Calculated properties

When a surface Ru atom (bonded to O and 9 Ru, and to 2 C of the adsorbate; 0.9 Å below the adsorbate-free surface's top heavy atom) beside intact adsorbed RuCpEt(CO)2 on Ru(0001)-(2×2) with 0.25 ML of O in hcp sites (θ = 0.99 nm⁻²) is calculated with RPBE ΔSCF on r2SCAN+rVV10 geometries (remark: its lab check passed, but had no case like this; at best metastable, as a reacted form is lower), the Ru 3d5/2 BE (vs. E<sub>F</sub>, one-point calibration to experiment) is 280.12 eV and the Ru 3d5/2 chemical shift referenced to the substrate's own Ru 3d5/2 line is 0.13 eV. We ran PBEsol ΔSCF on r2SCAN+rVV10 geometries on a surface Ru atom (bonded to 6 Al and 4 Ru, and to Si of the adsorbate; level with the adsorbate-free surface's top heavy atom) beside reacted SiF4 (split into F3Si (on Ru) and F (on Al and Ru)) on bare (110) face of RuAl (θ = 1.00 nm⁻²) (remark: its lab check passed, but had no case like this; its calibration, in a metal, may not carry over; other products may be lower) and found that its Ru 3d5/2 BE (vs. E<sub>F</sub>, one-point calibration to experiment) is 278.88 eV.